Simulation summary

* Y3Cu2Ag (space group P4/mmm): DFT (r2SCAN) formation energy -0.27 eV per atom